Calculated properties

| formula | space group | case | theory | remark | result |
|---|---|---|---|---|---|
| wz-GaN with a cation-site Gd concentration of 16.7% | - | 0 GPa, Ga40Gd8N48 quasirandom supercell, single configuration | DFT-r2SCAN | not checked against measurements | ε⊥(0) relative to c at fixed strain 10.92; clamped static relative permittivity along the c axis 12.75 |
| tellurobismuthite (dibismuth tritelluride) | - | As incorporated on the Bi sublattice, chemical potentials referenced to the elemental phases | DFT-HSE06 | not checked against measurements | formation energy ΔEf with the Fermi level at the center of the bandgap 0.83 eV; q minimizing the formation energy E_f(q) at EF = Eg/2 above the VBM 0.00 e; formation energy (charge 0, Fermi level at VBM) 0.83 eV |
| HN(CH3)2 adsorbed on the Co/Si-terminated CoSi(100) surface | - | - | rev-vdW-DF2 | this method missed its lab check | Ead (negative = bound) -1.48 eV; formation energy taking CH4(g), NH3(g) and H2(g) as reference states 0.41 eV |
| gas-phase dissociative electron attachment e⁻ + Et2S2 → CH3CHSSCH2CH3⁻ + H | - | parent molecule: diethyl disulfide | B2GP-PLYP-D3(BJ)//ωB97X-D3(BJ) | not checked against measurements | 0 K thermochemical threshold energy 2.30 eV |
| gas-phase reaction Sn(NEtMe)4 + HF → SnF(NEtMe)3 + HNEtMe | - | - | ωB97M(2)//PBE0-D3(BJ) | not checked against measurements; the reactants first form a complex; the barrier from the reactants' complex may be much higher | ΔH^‡ at 298 K for one step, referenced to isolated reactants -53.7 kJ mol⁻¹ |
| amorphous oxide with a metal composition of In:Ga:Zn = 2:1:2 | - | In atom (bonded to 4 O at 2.03 to 2.08 Å), quenched, defect-free, sample ID 4 | DFT-r2SCAN | such values missed their lab check, which had only other elements; a learned potential made the glass | ¹¹⁵In C_Q -170 MHz; η (EFG) 0.71 |
| InGaZnO4 | P2/m | Zn on In's site, with its cations ordered, on the In site with 6 O neighbours at a mean 2.19 Å, net spin 2 μB at charge +1 and 1 μB at charge 0 | DFT-HSE06 | from an extrapolated curve; such barriers missed their lab check, and real ones can be far lower | Marcus-theory energy barrier to electron capture, initial charge +1 2.22 eV; nonradiative hole capture barrier in the Marcus approximation, charge state 0 before capture 0.09 eV |
| AlHF(a) → AlH(a) + F(a) on the Ir(111) facet | - | - | r2SCAN+rVV10//rev-vdW-DF2 | the same calculation in rev-vdW-DF2 missed its lab check; a bond is so stretched that an adsorbate may be little more than its pieces; the top lies below the separated reactants or products | barrier height from the adsorbed reactant to the transition state 2.50 eV |
| InP (indium monophosphide) | - | H at an interstitial site, in the q = -1 charge state | DFT-r2SCAN | such values missed their lab check, which had only other elements; one k-point can split like atoms by about 0.3 eV | initial-state In 3d BE shift vs. the perfect crystal (avg. of 4 atoms, 4.9 Å from defect center) -0.25 eV |
| gas-phase dissociative electron attachment e⁻ + AuMe(C2H4) → AuMe⁻ + C2H4 | - | - | r2SCAN-D4//ωB97X-D3(BJ) | not checked against measurements | 0 K thermochemical threshold energy 0.63 eV |
| Si(100)-p(2×2) + 1.7 H/nm², adsorbed on the bare buckled-dimer surface | - | cell area 1.18 nm² | r2SCAN+rVV10 | this method missed its lab check on level shifts | valence band maximum of the slab relative to vacuum -5.28 eV; lowest unoccupied state of the slab, referenced to the vacuum level -4.70 eV |
| m-ZrO2(-111) hydroxylated with 4.5 bridging OH nm⁻² | - | MoCl5 adsorbed on a full inhibitor layer of acetic acid (bound by AcOH + OH* → C2H3O2* + H2O; 4.5 per nm²), less one molecule per cell,, supercell area of 1.33 nm² | rev-vdW-DF2//r2SCAN+rVV10 | not checked against measurements | molecular adsorption energy, E(surface + molecule) − E(surface) − E(molecule) -0.83 eV |
| AlCl3(a) → AlCl2(a) + Cl(a) on the Rh(111) facet | - | - | r2SCAN+rVV10//rev-vdW-DF2 | the same calculation in rev-vdW-DF2 missed its lab check; the slab's lower magnetic state isn't used | barrier height from the adsorbed reactant to the transition state 0.09 eV; ETS − E(gas-phase reactant) -2.44 eV |
| Si–H bond-breaking reaction of SiGe with HF in aqueous media (cluster model: SiH2(GeH3)–H) | - | 3 extra explicit H2O, [etchant] = 1 M, associative pathway | ωB97M-V/SMD//B3LYP-D4 | this method missed its lab check | effective activation Gibbs energy at 25 °C (maximum rise above the lowest preceding minimum, reactants included) 83.3 kJ mol⁻¹; lg(k/s⁻¹) per bond from Eyring theory at 25 °C and c(etchant) = 1 mol/L -1.8; Eyring log(k2/M⁻¹ s⁻¹) per bond at 25 °C and infinite dilution -1.8 |
| solid Zr(C13H14)(OMe)(Me) (C13H14 has SMILES CC(C)(c1ccc[cH-]1)c1ccc[cH-]1) | - | molecular crystal, space group P21/c, 4 formula units per primitive cell | r2SCAN+rVV10//rev-vdW-DF2 | the same calculation in rev-vdW-DF2 missed its lab check on differences between like compounds | electronic sublimation energy (no vibrational corrections) 115.6 kJ mol⁻¹; estimated sublimation enthalpy ΔH_sub at 298 K (static ΔE_sub − 2RT) 110.6 kJ mol⁻¹ |
| hydrogenated a-SiCN containing 39 atom % H (Si36N22C28H54 supercell) | - | one triplet O2 molecule | PBE0-D3(BJ) on r2SCAN+rVV10 geometries | not checked against measurements; the glass is a bond-switching model; the search can miss sites where the gas takes an electron or reacts | gas permeation barrier, taken as the maximum insertion energy along the easiest path through the glass with respect to the free gas (median of 5 supercells) 0.32 eV; median Ea for diffusion (highest transition state on the easiest route through the glass vs. the most stable site, n = 5 cells) 0.44 eV |
| amorphous oxide with a metal composition of In:Ga:Zn = 1:3:2 | - | Zn atom (bonded to 4 O; 2.37 Å from the defect) at an O vacancy holding one H (charge -1; as H on metal; the missing O was bonded to 2 In and 1 Ga; nearest metals In at 1.4 Å, In at 1.8 Å, Ga at 2.3 Å, Zn at 3.4 Å and Zn at 3.4 Å) | HSE06 on r2SCAN geometries | such values missed their lab check; a learned potential made the glass; metals trap two of the electrons, and in HSE06 such forms are almost never as stable as charge +1 | ⁶⁷Zn quadrupolar coupling constant C_Q 26.9 MHz |
| native copper oxide, modeled as Cu2O(100) with 5.6 bridging OH groups per nm², versus amorphous SiO2 with 4.1 OH groups per nm² | - | initial uptake of methoxo(methyl)bis(methylcyclopentadienyl)hafnium with no inhibitor, P_prec = 10 Pa | transition-state theory on HSE06-D3(BJ)//r2SCAN+rVV10 (no better than guessing on published processes) | r2SCAN+rVV10 missed its lab check on sticking probabilities; first steps on ideal surfaces, not a film's selectivity; one patch of a glass that a learned potential made; the reference surface relaxed to a lower form; the slab has a lower form; this approach missed its lab check on selectivity | log₁₀ of the uptake selectivity ratio, oxidized Cu over SiO2, at 150 °C -0.8; log₁₀ of the uptake selectivity ratio, oxidized Cu over SiO2, at 250 °C -1.8; log₁₀ of the uptake selectivity ratio, oxidized Cu over SiO2, at 350 °C -1.8 |
| CdTe (cadmium(II) telluride) | F-43m, cubic | under [100] uniaxial tensile stress | DFT-r2SCAN | - | true stress in tension at 30% strain 10.7 GPa |
| β-Si3N4(0001) with 6.0 NH2 and 6.0 NH per nm² | - | etch step (*N)2(*NH)SiF + HF(g) → (*N)2SiF2···*NH2 (HF adding across the Si-N back bond (to *NH); biaxially strained by -4%), 1.38 nm² cell | rev-vdW-DF2//r2SCAN+rVV10 | r2SCAN+rVV10 missed its lab check on barriers; a lower path may exist | activation energy from the adsorbed state 1.32 eV; barrier height relative to the separated reactants 0.85 eV; energy barrier for the reverse reaction 0.56 eV |
| bare Mo(110) | - | surface Mo atom (bonded to H and 10 Mo; level with the adsorbate-free surface's top heavy atom; one of 2 alike) beside the adsorbed product of the step C5H5* → C5H4* + H* (earlier: Cp is adsorbed alone), coverage 0.89 per nm² | r2SCAN ΔSCF on r2SCAN+rVV10 geometries | its lab check passed, but had no case like this; the product may have lower forms | Mo 3d5/2 core-electron binding energy (CEBE) from EF on a scale anchored to one measured line 227.74 eV; ΔBE(Mo 3d5/2) vs. the substrate peak -0.15 eV; initial-state contribution to the Mo 3d5/2 core-level shift relative to the substrate peak -0.07 eV; ΔBE_final(Mo 3d5/2) vs. substrate peak -0.08 eV |
| fluorinated bixbyite In2O3(111), with 3.4 F per nm² | - | ligand transfer F* + Sn(acac)2 → acac* + SnF(acac), which hands acac to a top In atom (originally bonded to 3 O and 3 F), 1.78 nm² cell | r2SCAN+rVV10 | the product has a lower form | zero-point energy correction to the reaction energy, from separated reactants to separated products 0.00 eV |
| CH2C(CH2)NCCH2 adsorbed on the Al-terminated θ-CuAl2(001) surface | - | - | optB88-vdW//rev-vdW-DF2 | the same calculation in rev-vdW-DF2 missed its lab check; the surface itself rearranges | formation energy taking CH4(g), NH3(g) and H2(g) as reference states 4.35 eV |
| α-quartz SiO2 | P3221 | F on O's site next to P on Si's site, in its lowest form at each charge | DFT-r2SCAN | not checked against measurements | lowest principal value of the defect elastic dipole, q = -2, Fermi energy at the valence-band maximum (expansion positive) -4.4 eV; intermediate principal double-force moment of the defect (elastic dipole, positive = expansive), charge -2, Fermi level at the top of the valence band 0.8 eV; largest eigenvalue of the defect force-dipole tensor at charge -2, with the Fermi level at the valence band edge (positive when the defect expands the lattice) 7.1 eV |